Calculated properties

We ran DFT (r2SCAN) on W2GeP [P4mm, no. 99] (remark: without LO-TO splitting) and found that its highest Γ-point phonon frequency is 315 1/cm.

When NbOCl2Br [C2/m] (at 4 GPa) is calculated with HSE06+D3(BJ) (remark: without LO-TO splitting), the highest Γ-point phonon frequency is 435 1/cm.